Ca3PtSi3 (space group C2/m), (20-1) surface, ending in Ca over Ca and CaSi by r²SCAN -> vertical relaxation of surface calcium (negative towards the centre of the slab) -0.06 angstrom
ScCuBaSe3 (space group No. 63), (100)-oriented surface, terminated by ScCuBaSe3 over ScCuBaSe3 by r²SCAN -> vertical relaxation of surface scandium (negative towards the centre of the slab) -0.50 angstrom, vertical relaxation of surface barium (negative towards the centre of the slab) 0.07 angstrom, vertical relaxation of surface copper (negative towards the centre of the slab) -0.32 angstrom
Ca3Ag2Al7 (space group R-3m), (10-11) surface, ending in half a plane of Ca over Al by r²SCAN -> vertical relaxation of surface calcium (negative towards the centre of the slab) -0.33 angstrom
C12H12Br3N2Sb (space group No. 2), (001)-oriented surface, terminated by Br over HBr by r2SCAN+rVV10 -> vertical relaxation of surface bromine (negative towards the centre of the slab) -0.03 angstrom
GaNiTb (space group No. 62), (001)-oriented surface, terminated by Ga over Ni by r²SCAN -> vertical relaxation of surface gallium (negative towards the centre of the slab) -0.07 angstrom
MgLi2Br4 (space group No. 65), (110)-oriented surface, terminated by a half-occupied layer of Li over 2 Br by r²SCAN -> vertical relaxation of surface lithium (negative towards the centre of the slab) -0.65 angstrom
BiMg2VO6 (space group Pnma), (301) surface, ending in half a plane of O over half a plane of O and Mg by r²SCAN -> vertical relaxation of surface oxygen (negative towards the centre of the slab) -0.34 angstrom
V5Se4 (space group No. 12), (001)-oriented surface, terminated by Se over V by r²SCAN -> vertical relaxation of surface selenium (negative towards the centre of the slab) 0.03 angstrom
Rh2TaCa (space group No. 123), (001)-oriented surface, terminated by a half-occupied layer of Ca over Rh by r²SCAN -> vertical relaxation of surface calcium (negative towards the centre of the slab) -0.29 angstrom
Ga4Pt2Sc3 (space group No. 12), (31-3)-oriented surface, terminated by Ga4Pt2Sc3 over Ga4Pt2Sc3 by r²SCAN -> vertical relaxation of surface gallium (negative towards the centre of the slab) 0.19 angstrom, vertical relaxation of surface platinum (negative towards the centre of the slab) -0.16 angstrom
V3C2 (space group No. 167), (10-10)-oriented surface, terminated by V3C2 over V3C2 by r²SCAN -> vertical relaxation of surface vanadium (negative towards the centre of the slab) -0.14 angstrom
BaPt2Si2 (space group C2/c), (001) surface, ending in Si over Pt by r²SCAN -> vertical relaxation of surface silicon (negative towards the centre of the slab) -0.21 angstrom